DFT results

the rhodium vanadium sulfide RhVS$_4$ in No. 14 was studied in r2SCAN+rVV10, where its density equals 4.65 g/cm3, its decomposition energy ΔE$_d$ (compound minus competing phases) equals 85 meV/atom, its cohesive energy per atom equals 4.60 eV per atom and its N(E$_F$) equals 0.24 per eV per atom.
Within r2SCAN+U+rVV10, the bismuth cobalt gallium oxide BiCo$_2$GaO$_5$ in No. 1 is found to have a density of 7.30 g/cm3 and a decomposition energy ΔE$_d$ (compound minus competing phases) of 84 meV/atom.
Within r²SCAN, the yttrium indium nitride YIn$_2$N$_3$ in No. 62 is found to have a density of 6.20 g/cm3, a decomposition energy ΔE$_d$ (compound minus competing phases) of 114 meV/atom and a cohesive energy per atom of 4.49 eV per atom.
Li$_2$Hf$_2$IrPtAlSn in No. 24 was studied in r²SCAN, where its density equals 11.68 g/cm3, its decomposition energy ΔE$_d$ (compound minus competing phases) equals -1 meV/atom and its cohesive energy per atom equals 5.34 eV per atom.
Cu2Mg2O3 in P-4m2 was studied in r²SCAN, where its density equals 5.32 g/cm3, its decomposition energy ΔE$_d$ (compound minus competing phases) equals 42 meV/atom, its cohesive energy per atom equals 4.70 eV per atom and its N(E$_F$) equals 0.11 per eV per atom.
the manganese hafnium selenide Mn$_2$HfSe$_4$ in No. 55 was studied in r2SCAN+rVV10, where its density equals 6.56 g/cm3, its decomposition energy ΔE$_d$ (compound minus competing phases) equals 30 meV/atom and its cohesive energy per atom equals 4.65 eV per atom.
the zinc beryllium oxide Zn$_2$BeO$_3$ in No. 9 was studied in r²SCAN, where its density equals 5.28 g/cm3, its decomposition energy ΔE$_d$ (compound minus competing phases) equals 49 meV/atom and its cohesive energy per atom equals 4.58 eV per atom.
Within r²SCAN, NaCaNb$_3$Te$_3$O$_{18}$ in No. 164 is found to have a density of 4.86 g/cm3, a decomposition energy ΔE$_d$ (compound minus competing phases) of 76 meV/atom and a cohesive energy per atom of 5.07 eV per atom.
TiNbSn$_2$ intermetallic in No. 10 was studied in r²SCAN, where its density equals 7.83 g/cm3, its decomposition energy ΔE$_d$ (compound minus competing phases) equals 74 meV/atom, its cohesive energy per atom equals 4.60 eV per atom and its N(E$_F$) equals 0.64 per eV per atom.
Mn4Zn5Ga in P4/m was studied in r²SCAN, where its density equals 7.21 g/cm3, its decomposition energy ΔE$_d$ (compound minus competing phases) equals 43 meV/atom, its cohesive energy per atom equals 2.40 eV per atom and its N(E$_F$) equals 0.51 per eV per atom.
Within r2SCAN+rVV10, the ruthenium phosphide Ru$_3$P$_4$ in No. 98 is found to have a density of 7.08 g/cm3, a decomposition energy ΔE$_d$ (compound minus competing phases) of 247 meV/atom, a cohesive energy per atom of 5.31 eV per atom and a N(E$_F$) of 0.55 per eV per atom.
Within r²SCAN, the barium yttrium tungsten telluride BaY$_2$WTe$_6$ in No. 2 is found to have a density of 5.73 g/cm3, a decomposition energy ΔE$_d$ (compound minus competing phases) of 77 meV/atom, a cohesive energy per atom of 4.44 eV per atom and a N(E$_F$) of 0.17 per eV per atom.
the gold molybdenum telluride Au$_4$MoTe$_4$ in No. 4 was studied in r2SCAN+rVV10, where its density equals 9.36 g/cm3, its decomposition energy ΔE$_d$ (compound minus competing phases) equals 81 meV/atom, its cohesive energy per atom equals 3.53 eV per atom and its N(E$_F$) equals 0.01 per eV per atom.
Within r²SCAN, RbBC$_8$ in No. 189 is found to have a density of 2.26 g/cm3, a decomposition energy ΔE$_d$ (compound minus competing phases) of 20 meV/atom and a cohesive energy per atom of 6.88 eV per atom.
Sc2Te2S in Ibca was studied in r2SCAN+rVV10, where its density equals 4.58 g/cm3, its decomposition energy ΔE$_d$ (compound minus competing phases) equals 130 meV/atom and its cohesive energy per atom equals 4.87 eV per atom.
Rh5As4P in P21/c was studied in r2SCAN+rVV10, where its density equals 8.81 g/cm3, its decomposition energy ΔE$_d$ (compound minus competing phases) equals 205 meV/atom, its cohesive energy per atom equals 4.93 eV per atom and its N(E$_F$) equals 0.46 per eV per atom.